Simulation summary

zinc platinum silicide (Zn₂Pt₁₆Si₉) (P1, no. 1), well-separated dopants by PBEsol -> density of states within about 0.4 eV of the Fermi level 0.253 states/eV per atom
BaLi₂SiTe₄ (I4̄2m, no. 121), Si_Li⁰, relative to the pure elements, supercell of 32 atoms by r2SCAN -> defect formation energy 4.13 eV
cation-ordered rocksalt NbLi₃O₄, Ge_Nb, site fraction 1/4 by DD-r²SCANH -> calculated widest gap near the Fermi level 4.958 eV, calculated gap between filled and empty levels 0.000 eV, net spin moment of the cell 1 μB, largest spin moment on one atom 0.263 μB
intermetallic Co₂Cu₅(100) (C2/m, no. 12), 8.2 Å thin film by r2SCAN -> density of states within about 0.2 eV of the Fermi level 0.539 states/eV per atom, spin polarisation near the Fermi level -45.80 %, largest spin moment on one atom 2.003 μB
Ta3Nb4 (I4/mmm) by r²SCAN+SOC -> density of states within about 0.4 eV of the Fermi level 1.347 states/eV per atom
ordered Mg₀.₅Cd₀.₅In₂O₄ (C2/m, no. 12), Pb_In (6-fold site), site fraction 1/8 by HSE06 -> substitution energy 2.87 eV
intermetallic TiAl₂ (C2/m, no. 12), Cd_Ti, site fraction 1/18 by HSE03 -> density of states within about 0.4 eV of the Fermi level 0.370 states/eV per atom
vanadium arsenide (VAs₄) (C2/c, no. 15) by PBEsol -> density of states within about 0.4 eV of the Fermi level 0.473 states/eV per atom
yttrium scandium selenide (Y₄ScSe₇) (Cm, no. 8), P_Se (site 5 of 7), site fraction 1/21 by r2SCAN -> density of states within about 0.4 eV of the Fermi level 0.168 states/eV per atom
D024 Pt₃Ti, Cd_Ti (site 2 of 2), site fraction 1/8 by HISS -> density of states within about 0.4 eV of the Fermi level 0.331 states/eV per atom
ordered GaAs₀.₅Sb₀.₅(100) (P2₁, no. 4), 3.8 Å thin film by PBEsol -> electron affinity 3.84 eV
MnLiPO₅ (P1̄, no. 2), V_O⁰ (site 4 of 5), 32-site supercell by PBEsol -> net spin moment of the cell 0.000 μB, largest spin moment on one atom 2.996 μB
zirconium titanium tin sulfide (ZrTiSnS₆), freestanding sheet by HISS -> calculated widest gap near the Fermi level 1.785 eV, calculated gap between filled and empty levels 1.785 eV
YSeF (P63/mmc), (10-10) surface, 7.0 Å film by r2SCAN -> ionization energy 6.89 eV
intermetallic WRhPt(100) (Imm2, no. 44), 4.1 Å thin film by LDA -> density of states within about 0.2 eV of the Fermi level 1.034 states/eV per atom
Ag₂CaGeS₄ (I222, no. 23) by r²SCAN-L -> hole mass (harmonic mean over directions) 0.457 m_e
ordered Cd₀.₇₅Zn₀.₂₅S(112̄0) (R3m, no. 160), 6.0 Å thin film by BEEF-vdW -> electron affinity 4.30 eV
intermetallic Pd₉CuIn₂ (P4/mmm, no. 123), V_In⁰, relative to the pure elements, supercell of 24 atoms by PET-OMat-S (machine-learned potential) -> defect formation energy 3.07 eV
intermetallic Ga₈Al₃ (C2/m, no. 12) by PBEsol -> density of states within about 0.4 eV of the Fermi level 0.375 states/eV per atom
strontium palladium phosphide (Sr₂Pd₅P₂) (P4/mmm, no. 123), Ca_Sr (16-fold site), site fraction 1/8 by PBEsol -> density of states within about 0.4 eV of the Fermi level 0.359 states/eV per atom
Ti3Sn (Cmcm), (010) surface, 5.2 Å film by HSE06 (remark: doubtful: it includes the strain energy of another functional's geometry) -> surface energy 1.78 J/m2
intermetallic MnPd₉Au₂ (P4/mmm, no. 123), Cd_Au, site fraction 1/8 by r2SCAN -> lattice constant a 3.941 Å, lattice constant c 11.85 Å, mean distance from the doped site to its 12 nearest neighbours 2.809 Å, change in volume per atom 0.147 %
intermetallic RbLi₂AcBi₂ (C2/m, no. 12) by PBEsol -> shear modulus (Hill average) 17.67 GPa, Young's modulus (Hill average) 42.00 GPa, Poisson's ratio (Hill average) 0.189, longitudinal speed of sound in a polycrystal 2.701 km/s, transverse speed of sound in a polycrystal 1.673 km/s, elastic Debye temperature 171.9 K
calcium tin oxide (Ca₂SnO₄) (Pbam, no. 55), vanadium-for-Sn substitution, site fraction 1/4 by HSE06 -> lattice constant a 5.714 Å, lattice constant b 9.617 Å, lattice constant c 3.241 Å, mean distance from the doped site to its 6 nearest neighbours 1.992 Å, change in volume per atom -2.249 %